At the r2SCAN+rVV10 level, SiAs2S5 in #113 shows a mean atomic volume of 26.9 Å³/atom.
According to r2SCAN, Ce2ReIr3 in P63/mmc (no spin) has a computed E_g of 0.00 eV.